DFT-PBEsol gives BaMnIrAs₂ [I-4m2] (remark: not the ground state) a formation energy of -0.63 eV per atom. DFT-HSE06 predicts that a (101) film of Sr3Ca4 (about 9 Å thick ({710} on the underlying cubic axes), with Y for the outermost Ca) has a calculated band gap of 0.00 eV. DFT-HSE06 predicts that the (100) surface of ZrTi2In5 [I4/mmm] (4.3 Å film) (remark: doubtful: it includes the strain energy of another functional's geometry) has a surface energy of 1.31 J/m². DFT-HSE06 gives CaYZn₄ [Immm] a calculated band gap of 0.00 eV. DFT-PBEsol gives Ba₃LiZn₂Cd₃Ga₆ [C2] a formation energy of -0.34 eV per atom. DFT-r2SCAN predicts that TiV3N [P4/mmm] has a volume of 12.5 Å³ per atom. r2SCAN+D3(BJ) predicts that Sc substituting for Ti (site 2 of 2) in BaTiO3 [C2221] (1 in 6) has a net spin moment of the cell of 1 μB and a largest spin moment on one atom of 0.465 μB. rSCAN gives Sb substituting for S (site 4 of 5) in Sn₃PtS₇Se [Cm] (1-in-14 replacement) (remark: doubtful: it includes the strain energy of another functional's geometry) a substitution energy of 1.62 eV. DFT (LDA) predicts that the (100) MgSc₂Pt₂ surface [P4/mbm] (11.2 Å slab) (remark: doubtful) has a density of states within about 0.2 eV of the Fermi level of 0.809 states/eV per atom. DFT-HSE06 gives the (110) Co₃CuAl₄ surface [P4/mmm] (4.0 Å slab) a calculated band gap of 0.00 eV. DFT-HSE06 predicts that the (10-10) Cd₆Se₅Te surface [P31m] (13.1 Å slab) has an electron affinity of 4.11 eV. WC gives the (110) Zr₂Pt₂AlBi surface [I-42d] (11.2 Å slab) a calculated band gap of 0.00 eV.